Computed values

Compound, Space group, Case, Functional, Remark, γ_surf [J/m2]
CSi2, C2/m, "(010) surface, 9.7 Å film", non-SCC DFTB (tight binding), -, 1.6
CeAsS, "P4/nmm, No. 129", "(100) surface plane, t_film = 5.9 Å", PBE, -, 1.0
Ga2Al3P2As3, Imm2, "(100) surface, 6.0 Å film", PBE, -, 0.8
RuNiAl3, "I4mm, No. 107", "(110) surface plane, t_film = 8.6 Å", r2SCAN, -, 1.7
Heusler MnNi2Sn, -, "(110) surface plane, t_film = 8.4 Å", PBE, doubtful: it includes the strain energy of another functional's geometry, 1.1
ordered In0.6Ga0.4P0.6As0.4, "Imm2, No. 44", "(010) surface plane, t_film = 8.2 Å", PBEsol, -, 0.7
MoC (molybdenum monocarbide), "F-43m, No. 216", "(110) surface plane, t_film = 6.6 Å", PET-OMat-S (machine-learned potential), -, 1.5
6R-CaSi2, R-3m, "(11-20) surface, 7.7 Å film", PET-MAD-S 1.6 (machine-learned potential), -, 1.0
In2AlP2As, "P3m1, No. 156", "(11-20) surface plane, t_film = 8.3 Å", PET-OMAD-S (machine-learned potential), -, 0.7
TaCrC2, P-6m2, "(11-20) surface, 5.4 Å film", PBE, doubtful, 1.9
TiPdZn2, "P4/mmm, No. 123", "(110) surface plane, t_film = 4.2 Å", PET-OMat-S (machine-learned potential), -, 1.2
rock-salt yttrium nitride, -, "(110) surface plane, t_film = 3.4 Å", LDA, doubtful: it includes the strain energy of another functional's geometry, 1.9
W2GeSi3, Cmmm, "(010) surface, 11.9 Å film", PBE, doubtful: it includes the strain energy of another functional's geometry, 2.1
InScAl2O6, "P2_1/c, No. 14", "(010) surface plane, t_film = 7.7 Å", r²SCAN+rVV10, -, 1.5
AlN (aluminum nitride), -, "(10-10) surface plane, t_film = 10.7 Å", MEAM (force field), -, 1.6
Ni2In3, "P-3m1, No. 164", "(10-10) surface plane, t_film = 11.5 Å", PW91, doubtful: it includes the strain energy of another functional's geometry, 1.1
Fe2CoAl, "P4/mmm, No. 123", "(110) surface plane, t_film = 7.7 Å", PBEsol, -, 2.4
NiAs-type MnSb, P63/mmc, "(11-20) surface, 8.2 Å film", SevenNet-0 (machine-learned potential), -, 0.9
RuNiGe2, "Pmn2_1, No. 31", "(010) surface plane, t_film = 16.8 Å", PET-OMat-S (machine-learned potential), -, 2.0
TaCu, "R-3m, No. 166", "(11-20) surface plane, t_film = 6.9 Å", ADP (force field), -, 2.2
rock-salt gadolinium nitride, -, "(001) surface plane, t_film = 9.8 Å", SevenNet-0 (machine-learned potential), -, 0.7
TiAl4, Immm, "(001) surface, 7.0 Å film", EAM (force field), -, 1.0
ordered Mg0.5Cd0.25Zn0.25O, "P4mm, No. 99", "(110) surface plane, t_film = 8.8 Å", PBEsol, -, 0.6
L21 Co2CrSi, -, "(110) surface plane, t_film = 8.0 Å", PBE, -, 2.2